When a silicon-on-sulfur substitution (Si(S)) in galena (PbS) is calculated with DD-RSH-CAM, the shortest Si–Pb separation, defect charge -2 is 2.84 Å and the magnitude of the Si displacement from its lattice site for defect charge -2 is 0.00 Å.